Simulation summary

PdCaBaSi3 [Fmmm] | r²SCAN | Si–Si nearest-neighbor distance: 2.31 angstrom | minimum Pd–Si interatomic distance: 2.42 angstrom | minimum Ca–Pd interatomic distance: 3.30 angstrom | minimum Ba–Pd interatomic distance: 3.36 angstrom
Rh7ScCa2P3 [I-4m2] | r²SCAN | minimum Rh–P interatomic distance: 2.24 angstrom | Rh–Rh nearest-neighbor distance: 2.80 angstrom | minimum Sc–Rh interatomic distance: 2.80 angstrom | minimum Ca–P interatomic distance: 3.03 angstrom
Ca2Rh4AuSb3 [P-4m2] | r²SCAN | minimum Rh–Sb interatomic distance: 2.51 angstrom | minimum Rh–Au interatomic distance: 2.66 angstrom | minimum Ca–Rh interatomic distance: 3.25 angstrom
SnLaCa [I4/mmm] | r²SCAN | minimum La–Sn interatomic distance: 3.31 angstrom | minimum Ca–Sn interatomic distance: 3.38 angstrom
Ag2Ni3HP3O12 [Ima2] | r2SCAN+U | minimum H–O interatomic distance: 1.01 angstrom | minimum P–O interatomic distance: 1.50 angstrom | minimum Ni–O interatomic distance: 2.01 angstrom | minimum Ag–O interatomic distance: 2.38 angstrom
W4LaO12 [Im-3m] | r2SCAN+U | minimum W–O interatomic distance: 1.93 angstrom | minimum La–O interatomic distance: 2.67 angstrom
Sr4P2O [Cmce] | r2SCAN+rVV10 | minimum Sr–O interatomic distance: 2.41 angstrom | minimum Sr–P interatomic distance: 3.03 angstrom
PtNiFe4 [Pmmm] | r²SCAN | minimum Fe–Ni interatomic distance: 2.50 angstrom | Fe–Fe nearest-neighbor distance: 2.52 angstrom | minimum Fe–Pt interatomic distance: 2.62 angstrom
ReCs2O2S2 [C2/c] | r2SCAN+rVV10 | minimum Re–O interatomic distance: 1.75 angstrom | minimum Re–S interatomic distance: 2.22 angstrom | minimum Cs–O interatomic distance: 2.95 angstrom
CuMg3Y3Ge2 [P-62m] | r²SCAN | minimum Mg–Cu interatomic distance: 2.76 angstrom | minimum Mg–Ge interatomic distance: 2.80 angstrom | minimum Y–Cu interatomic distance: 2.99 angstrom
AgSrBa [Pbca] | r²SCAN | minimum Sr–Ag interatomic distance: 3.29 angstrom | minimum Ba–Ag interatomic distance: 3.46 angstrom
Pt4Mn3Sc [Pmma] | r²SCAN | minimum Mn–Pt interatomic distance: 2.69 angstrom | minimum Sc–Pt interatomic distance: 2.78 angstrom